DFT results

compound  space group  case  method  separation of the manganese–nitrogen neighbours most extended by the load when sheared to 0% strain [Å]  separation of the manganese–nitrogen neighbours most extended by the load when sheared to 1.4% strain [Å]  separation of the manganese–nitrogen neighbours most extended by the load when sheared to 3.5% strain [Å]  separation of the manganese–nitrogen neighbours most extended by the load when sheared to 7% strain [Å]  separation of the manganese–nitrogen neighbours most extended by the load when sheared to 10.5% strain [Å]  separation of the manganese–nitrogen neighbours most extended by the load when sheared to 14% strain [Å]
AlN  P6_3mc, hexagonal  ordered alloy with Mn substituting for 1 of 8 Al atoms, wurtzite, charge-neutral Al7MnN8 supercell, space group P3m1, (10-10)[-12-10] shear, other stress components relaxed  r2SCAN  2.025  2.026  2.029  2.036  2.044  2.054